Formula & Space group & System & Functional & Remark & Result & observed \\
\hline
ordered Si$_{0.75}$Ge$_{0.25}$ & P-4m2, #115 & - & DFT-r2SCAN & - & ω$_{max}$(Γ) of the simulation cell 494.7 cm^-1; mixing energy relative to Ge and Si in the Fd-3m structure 7.371 meV atom⁻¹ & - \\
ordered GaSe$_{0.75}$S$_{0.25}$ & - & neutral $\mathrm{Se_{Ga}}$ defect (site 4 of 4) in a sheet, 32 atoms/cell & PBE+D3 & doubtful & CBM depth below vacuum 5.20 eV & - \\
Hf2ZrSe6 & C2/m & sheet, 2 layers & PBE+D3(BJ) & - & CBM depth below vacuum 5.11 eV & - \\
ordered Mg$_{0.5}$Zn$_{0.5}$O(11-20) surface & P3m1, #156 & d$_{slab}$ = 6.5 Å & DFT-PBEsol & - & CBM depth below vacuum 3.62 eV & - \\
CdInGaSe4 & P222 & - & MACE-MPA-0 (machine-learned potential) & - & cell volume per atom 29.1 A^3/atom & - \\
2H-Au(0001) surface & - & d$_{slab}$ = 7.2 Å & DFT-PBE & - & electron work function 5.26 eV & Au (Fm-3m): work function = 5.22 eV \\
Al$_2$GaP$_3$(010) surface & Imm2, #44 & d$_{slab}$ = 11.6 Å & DFT-PBEsol & - & ionisation energy 5.55 eV & - \\
SnSSe & Imma & (110) surface, 10.6 Å film & LAK & - & CBM depth below vacuum 5.04 eV & - \\
ReMoS$_3$Se & Pmn2$_1$, #31 & free-standing 2D crystal, 2-layer stack & PBE+D3(BJ) & - & energy of cleavage 0.61 J/m² & - \\
Zn$_2$CdMgO$_4$(11-20) surface & P3m1, #156 & d$_{slab}$ = 5.0 Å & HSE06@PBE & - & CBM depth below vacuum 4.10 eV & - \\
Zn$_3$CdS$_2$Te$_2$ & Cmm2, #35 & - & PBE+D3(BJ) & - & heat of formation -0.57 eV atom⁻¹ & - \\
Sn$_2$ZrHfSe$_8$ & - & free-standing 2D crystal & DFT-PBE & doubtful: it includes the strain energy of another functional's geometry & mixing enthalpy ΔH$_{mix}$ with respect to ZrSnSe$_4$ and HfSnSe$_4$ in the same 2D structure 0.099 meV atom⁻¹ & - \\